Computed values

r²SCAN+rVV10 predicts that CoC₂N₂S₂ in C2/m (at a pressure of 0.5 GPa) has a d_max from S to its first coordination shell of 1.640 angstrom and a relative change in volume ΔV/V_0 of -2.095 %.